Task: estimate the r²SCAN result for Hf0.5Zr0.5O2 (polar orthorhombic, No. 29) doped with Zn and W on 3.12% and 3.12% of the cation sites respectively (zero stress, single Hf15Zr15ZnWO64 SQS, homogeneous polarization switching via Pbcm, O ions crossing the cation planes) (remark: the same calculation in r2SCAN+rVV10 missed its lab check; real films switch at far lower fields).
Answer: forward intrinsic coercive field (maximum-slope estimate from the switching path) 16.5 MV/cm and intrinsic coercive field for backward switching, from the steepest slope of the energy path 16.4 MV/cm

Task: estimate the r2SCAN+rVV10 result for wurtzite AlN with Zn on 4.17% of the cation sites and Sn on 4.17% of the cation sites (stress-free, one quasi-random Al44Zn2Sn2N48 cell, uniform polarization reversal through the layered hexagonal structure) (remark: this method missed its lab check; real films switch at far lower fields).
Answer: forward intrinsic coercive field (maximum-slope estimate from the switching path) 31.6 MV/cm and intrinsic coercive field for backward switching, from the steepest slope of the energy path 32.0 MV/cm

Task: estimate the r2SCAN+rVV10 result for Zn/Sn co-substituted wurtzite GaN with cation-site fractions of 8.33% Zn and 8.33% Sn (zero pressure, single Ga40Zn4Sn4N48 SQS realization, uniform (no nucleation or domain walls) switching through the layered hexagonal structure) (remark: this method missed its lab check; real films switch at far lower fields).
Answer: forward intrinsic coercive field (maximum-slope estimate from the switching path) 34.8 MV/cm and intrinsic coercive field for backward switching, from the steepest slope of the energy path 34.2 MV/cm

Task: estimate the r2SCAN+rVV10 result for polar Pca2₁ HfO2 containing Nd on 6.25% of cation sites together with compensating O-site vacancies on 1.56% of O sites (biaxially strained (-2%) (111) film, single Hf30Nd2O63 SQS, coherent polarization reversal, O-crossing path through Pbcm (cation planes traversed)) (remark: this method missed its lab check; real films switch at far lower fields).
Answer: forward intrinsic coercive field (maximum-slope estimate from the switching path) 15.4 MV/cm and intrinsic coercive field for backward switching, from the steepest slope of the energy path 16.4 MV/cm

Task: estimate the r²SCAN result for Be/Ge co-substituted wurtzite AlN with cation-site fractions of 8.33% Be and 8.33% Ge (zero pressure, single Al40Be4Ge4N48 SQS realization, uniform (no nucleation or domain walls) switching through the layered hexagonal structure) (remark: the same calculation in r2SCAN+rVV10 missed its lab check; real films switch at far lower fields).
Answer: forward intrinsic coercive field (maximum-slope estimate from the switching path) 30.9 MV/cm and intrinsic coercive field for backward switching, from the steepest slope of the energy path 31.7 MV/cm

Task: estimate the r2SCAN+rVV10 result for polar Pca2₁ Hf0.5Zr0.5O2 containing Zn on 3.12% of cation sites together with compensating O-site vacancies on 1.56% of O sites ((001) film with ε_xx = ε_yy = +2% in the film plane, one Zr16Hf15ZnO63 SQS supercell, homogeneous reversal, former spacer layers carrying the polarization afterwards and former polar layers acting as spacers) (remark: this method missed its lab check; the path passes a structure below both polar states; real films switch at far lower fields).
Answer: forward intrinsic coercive field (maximum-slope estimate from the switching path) 22.3 MV/cm and intrinsic coercive field for backward switching, from the steepest slope of the energy path 21.7 MV/cm

Q: What does LDA give for ZrO2 (polar orthorhombic, No. 29) doped with Mg and Mo on 3.12% and 3.12% of the cation sites respectively (zero stress, single Zr30MgMoO64 SQS, homogeneous polarization switching via Pbcm, O ions crossing the cation planes) (remark: the same calculation in r2SCAN+rVV10 missed its lab check; real films switch at far lower fields)?
A: The forward intrinsic coercive field (maximum-slope estimate from the switching path) is 14.2 MV/cm and the intrinsic coercive field for backward switching, from the steepest slope of the energy path is 14.3 MV/cm.

Task: estimate the r²SCAN result for In/Gd co-substituted wurtzite AlN with cation-site fractions of 16.7% In and 16.7% Gd (zero pressure, single Al32In8Gd8N48 SQS realization, uniform (no nucleation or domain walls) switching through the layered hexagonal structure) (remark: the same calculation in r2SCAN+rVV10 missed its lab check; real films switch at far lower fields).
Answer: forward intrinsic coercive field (maximum-slope estimate from the switching path) 30.4 MV/cm and intrinsic coercive field for backward switching, from the steepest slope of the energy path 31.3 MV/cm

Q: What does LDA give for polar Pca2₁ HfO2 containing Er on 6.25% of cation sites together with compensating O-site vacancies on 1.56% of O sites (+2% biaxially strained (111) film, disorder represented by a single Hf30Er2O63 SQS, concerted polarization flip along the tetragonal pathway) (remark: the same calculation in r2SCAN+rVV10 missed its lab check; the tetragonal structure is distorted; real films switch at far lower fields)?
A: The forward intrinsic coercive field (maximum-slope estimate from the switching path) is 11.6 MV/cm and the intrinsic coercive field for backward switching, from the steepest slope of the energy path is 10.2 MV/cm.

Q: What does GGA-PBEsol give for Mg-substituted polar orthorhombic HfO2 with Mg on 3.12% of cation sites, having compensating vacancies on 1.56% and uncompensated vacancies on 1.56% of its O sites (zero stress, single Hf31MgO62 SQS, homogeneous polarization switching via Pbcm, O ions crossing the cation planes) (remark: the same calculation in r2SCAN+rVV10 missed its lab check; real films switch at far lower fields)?
A: The forward intrinsic coercive field (maximum-slope estimate from the switching path) is 17.4 MV/cm and the intrinsic coercive field for backward switching, from the steepest slope of the energy path is 17.3 MV/cm.

Q: What does GGA-PBEsol give for polar Pca2₁ Hf0.5Zr0.5O2 containing Er on 6.25% of cation sites together with compensating O-site vacancies on 1.56% of O sites (0% biaxially strained (111) film, disorder represented by a single Hf15Zr15Er2O63 SQS, concerted polarization flip along the tetragonal pathway) (remark: the same calculation in r2SCAN+rVV10 missed its lab check; real films switch at far lower fields)?
A: The forward intrinsic coercive field (maximum-slope estimate from the switching path) is 10.3 MV/cm and the intrinsic coercive field for backward switching, from the steepest slope of the energy path is 8.9 MV/cm.

Q: What does r2SCAN+rVV10 give for o-Hf0.5Zr0.5O2 (Pca2₁, polar) (0% biaxially strained (011) film, disorder represented by a single Hf16Zr16O64 SQS, concerted polarization flip along the tetragonal pathway) (remark: this method missed its lab check; real films switch at far lower fields)?
A: The forward intrinsic coercive field (maximum-slope estimate from the switching path) is 14.5 MV/cm and the intrinsic coercive field for backward switching, from the steepest slope of the energy path is 14.6 MV/cm.

Q: What does GGA-PBEsol give for polar orthorhombic (Pca21) HfO2 with Sn on 6.25% of the cation sites (biaxially strained (+2%) (001) film, single Hf30Sn2O64 SQS, coherent polarization reversal, O-crossing path through Pbcm (cation planes traversed)) (remark: the same calculation in r2SCAN+rVV10 missed its lab check; real films switch at far lower fields)?
A: The forward intrinsic coercive field (maximum-slope estimate from the switching path) is 16.8 MV/cm and the intrinsic coercive field for backward switching, from the steepest slope of the energy path is 16.8 MV/cm.

Q: What does GGA-PBEsol give for wurtzite AlN with Ca on 8.33% of the cation sites and Zr on 8.33% of the cation sites ((0001) film at -3% biaxial strain, one quasi-random Al40Ca4Zr4N48 cell, uniform polarization reversal through the layered hexagonal structure) (remark: the same calculation in r2SCAN+rVV10 missed its lab check; real films switch at far lower fields)?
A: The forward intrinsic coercive field (maximum-slope estimate from the switching path) is 44.1 MV/cm and the intrinsic coercive field for backward switching, from the steepest slope of the energy path is 41.3 MV/cm.

Q: What does GGA-PBEsol give for O-deficient orthorhombic Pca2_1 ZrO2 with uncompensated vacancies on 3.12% of the O sites ((001) film, -2% biaxial strain, Zr32O62 supercell, uniform switching with O crossing the cation planes via Pbcm) (remark: the same calculation in r2SCAN+rVV10 missed its lab check; real films switch at far lower fields)?
A: The forward intrinsic coercive field (maximum-slope estimate from the switching path) is 15.8 MV/cm and the intrinsic coercive field for backward switching, from the steepest slope of the energy path is 15.6 MV/cm.

Task: estimate the r2SCAN+rVV10 result for polar orthorhombic (Pca21) Hf0.5Zr0.5O2 with Ca on 3.12% of the cation sites and Ta on 6.25% of the cation sites (stress-free, one quasi-random Zr15Hf14Ta2CaO64 cell, uniform polarization reversal with oxygen crossing the cation planes, through Pbcm) (remark: this method missed its lab check; real films switch at far lower fields).
Answer: forward intrinsic coercive field (maximum-slope estimate from the switching path) 16.0 MV/cm and intrinsic coercive field for backward switching, from the steepest slope of the energy path 16.2 MV/cm

Task: estimate the LDA result for N,Cl-codoped polar orthorhombic ZrO2 (Pca2_1) with N on 1.56% and Cl on 1.56% of the anion sites (polarization flipped uniformly in a stress-free Zr32O62NCl cell, Pbcm route with oxygen moving to the other side of the cation planes) (remark: the same calculation in r2SCAN+rVV10 missed its lab check; real films switch at far lower fields).
Answer: forward intrinsic coercive field (maximum-slope estimate from the switching path) 13.9 MV/cm and intrinsic coercive field for backward switching, from the steepest slope of the energy path 13.7 MV/cm

Task: estimate the r2SCAN+rVV10 result for ZrO2 (polar orthorhombic, No. 29) doped with Ge and Ce on 3.12% and 3.12% of the cation sites respectively (stress-free, one SQS (Zr30GeCeO64), homogeneous switching, polar layers become spacers and spacers become polar) (remark: this method missed its lab check; real films switch at far lower fields).
Answer: forward intrinsic coercive field (maximum-slope estimate from the switching path) 8.0 MV/cm and intrinsic coercive field for backward switching, from the steepest slope of the energy path 6.5 MV/cm

Task: estimate the r²SCAN result for wurtzite ZnO with substitutional Li on 4.17% of cations, charge-compensated by O vacancies on 2.08% of the O sublattice (zero pressure, single Zn46Li2O47 SQS realization, uniform (no nucleation or domain walls) switching through the layered hexagonal structure) (remark: the same calculation in r2SCAN+rVV10 missed its lab check; real films switch at far lower fields).
Answer: forward intrinsic coercive field (maximum-slope estimate from the switching path) 17.7 MV/cm and intrinsic coercive field for backward switching, from the steepest slope of the energy path 17.3 MV/cm

Task: estimate the r²SCAN result for Hf0.5Zr0.5O2 (polar orthorhombic, No. 29) doped with La and Ta on 6.25% and 6.25% of the cation sites respectively ((001) film with ε_xx = ε_yy = -2% in the film plane, one Hf14Zr14La2Ta2O64 SQS supercell, homogeneous reversal, former spacer layers carrying the polarization afterwards and former polar layers acting as spacers) (remark: the same calculation in r2SCAN+rVV10 missed its lab check; real films switch at far lower fields).
Answer: forward intrinsic coercive field (maximum-slope estimate from the switching path) 12.0 MV/cm and intrinsic coercive field for backward switching, from the steepest slope of the energy path 12.0 MV/cm

Q: What does r²SCAN give for wurtzite-phase ZnO in which sulfur occupies 2.08% of the anion positions (homogeneous ferroelectric switching via the layered hexagonal (h-BN-like) state, Zn48O47S supercell, zero external stress) (remark: the same calculation in r2SCAN+rVV10 missed its lab check; real films switch at far lower fields)?
A: The forward intrinsic coercive field (maximum-slope estimate from the switching path) is 19.8 MV/cm and the intrinsic coercive field for backward switching, from the steepest slope of the energy path is 19.9 MV/cm.

Task: estimate the LDA result for polar Pca2₁ Hf0.5Zr0.5O2 containing Sr on 3.12% of cation sites together with compensating O-site vacancies on 1.56% of O sites (biaxially strained (-3%) (111) film, single Zr16Hf15SrO63 SQS, coherent polarization reversal, O-crossing path through Pbcm (cation planes traversed)) (remark: the same calculation in r2SCAN+rVV10 missed its lab check; real films switch at far lower fields).
Answer: forward intrinsic coercive field (maximum-slope estimate from the switching path) 15.7 MV/cm and intrinsic coercive field for backward switching, from the steepest slope of the energy path 20.1 MV/cm

Task: estimate the LDA result for wurtzite GaN with Lu on 33.3% of the cation sites ((0001) film at +1% biaxial strain, one quasi-random Ga32Lu16N48 cell, uniform polarization reversal through the layered hexagonal structure) (remark: the same calculation in r2SCAN+rVV10 missed its lab check; real films switch at far lower fields).
Answer: forward intrinsic coercive field (maximum-slope estimate from the switching path) 24.4 MV/cm and intrinsic coercive field for backward switching, from the steepest slope of the energy path 24.4 MV/cm

Task: estimate the r²SCAN result for polar orthorhombic (Pca21) ZrO2 with Zn on 3.12% of the cation sites and compensating vacancies on 1.56% of the O sites ((001) film at +2% biaxial strain, one quasi-random Zr31ZnO63 cell, uniform polarization reversal with oxygen crossing the cation planes, through Pbcm) (remark: the same calculation in r2SCAN+rVV10 missed its lab check; real films switch at far lower fields).
Answer: forward intrinsic coercive field (maximum-slope estimate from the switching path) 14.3 MV/cm and intrinsic coercive field for backward switching, from the steepest slope of the energy path 14.3 MV/cm